DFT results

AgCa₂Si₃ (Fddd)
functional: r²SCAN
resistivity–mean free path product along the worst axis: 102 ×10⁻¹⁶ Ω m²

Pt₅SrAs₂ (Immm)
functional: r²SCAN
resistivity–mean free path product along the worst axis: 20.1 ×10⁻¹⁶ Ω m²

AmIrIn (P-62m)
functional: r²SCAN
resistivity–mean free path product along the worst axis: 35.7 ×10⁻¹⁶ Ω m²

Zn₄PdY₅ (P4/mmm)
functional: r²SCAN
resistivity–mean free path product along the worst axis: 20.9 ×10⁻¹⁶ Ω m²

AuPtCa (Imma)
functional: r²SCAN
resistivity–mean free path product along the worst axis: 24.1 ×10⁻¹⁶ Ω m²

Ga₅CoSc₆ (Cmmm)
functional: r²SCAN
resistivity–mean free path product along the worst axis: 28.8 ×10⁻¹⁶ Ω m²
degree of transport spin polarisation: 20 %

Ga₃MgSr (Cmcm)
functional: r²SCAN
resistivity–mean free path product along the worst axis: 36.7 ×10⁻¹⁶ Ω m²

Ga₆Rh (C2/c)
functional: r²SCAN
resistivity–mean free path product along the worst axis: 19.2 ×10⁻¹⁶ Ω m²

Bi₇SnIn₁₂ (R-3)
functional: r2SCAN+rVV10
resistivity–mean free path product along the worst axis: 24.9 ×10⁻¹⁶ Ω m²

Zn₅CoTi₆ (Immm)
functional: r²SCAN
resistivity–mean free path product along the worst axis: 52.2 ×10⁻¹⁶ Ω m²

In₃AgPt₂YLa₂ (Amm2)
functional: r²SCAN
resistivity–mean free path product along the worst axis: 44.4 ×10⁻¹⁶ Ω m²

Ag5Zn6 (Immm)
functional: r²SCAN
resistivity–mean free path product along the worst axis: 13.2 ×10⁻¹⁶ Ω m²

Al₂Ga₄Ca (Cmcm)
functional: r²SCAN
resistivity–mean free path product along the worst axis: 45.4 ×10⁻¹⁶ Ω m²

Zn₃Ba₂Si (Fmmm)
functional: r²SCAN
resistivity–mean free path product along the worst axis: 56.0 ×10⁻¹⁶ Ω m²

AlFePt₂ (Pmmm)
functional: r²SCAN
resistivity–mean free path product along the worst axis: 62.0 ×10⁻¹⁶ Ω m²

Pd₅V₃ (Cmmm)
functional: r²SCAN
resistivity–mean free path product along the worst axis: 17.2 ×10⁻¹⁶ Ω m²